DFT results

- cubic Cs2InCrF6 [Fm-3m]: DFT-HSE06 sizes of the largest moments within atomic spheres (Cr) 2.45 μB
- trigonal PbInMoF6 [P-31c]: DFT-HSE06 sizes of the largest moments within atomic spheres (Mo) 1.76 μB
- Na6ZnSi2 [C2/m]: r²SCAN + SOC valence spin splitting 0.00 meV, valence spin splitting coefficient α 0.00 eV Å, conduction spin splitting 0.00 meV, conduction spin splitting coefficient α 0.00 eV Å
- monoclinic ScPuBr5 [P2_1/m]: r²SCAN+rVV10 energy above hull 29 meV/atom, cohesive energy 4.07 eV/atom, density 5.79 g/cm³, formation energy with spin-orbit coupling -1.847 eV/atom
- triclinic RbI4Br [P-1]: r²SCAN+rVV10 calculated least direct gap with spin-orbit coupling 1.66 eV
- PaHTeBr [R3m]: r²SCAN+rVV10 nearest neighbours (Pa–H) 2.31 Å, nearest neighbours (H–Br) 2.98 Å, nearest neighbours (Pa–Te) 3.06 Å
- fluorcaphite (SrCa4(PO4)3F): DFT-r2SCAN distance to the next valence band 0.00 eV
- CsTlSnCl6 [P312]: r²SCAN+rVV10 shifted to the HSE06 gap refractive index at long wavelengths 1.70, electronic permittivity 2.90, refractive index at 589 nm 1.74, birefringence at long wavelengths 0.038, birefringence at 589 nm 0.044, Abbe number 28
- rhombohedral CaBeAsH [R-3m]: DFT-HSE06 calculated least direct gap 2.81 eV, calculated band gap with spin-orbit coupling 1.32 eV
- Pd3Zn2Al [P-3m1]: DFT-r2SCAN bulk modulus 164 GPa
- hexagonal Sc2ZrZn6 [P6/mmm]: DFT-r2SCAN mean Bader basin volume (Sc) 11.9 Å³, mean Bader basin volume (Zr) 15.9 Å³, mean Bader basin volume (Zn) 19.0 Å³
- Ba2Se [P-3m1]: r²SCAN+rVV10 permittivity at 633 nm (ε1) 2.4, permittivity at 633 nm (ε2) 1.9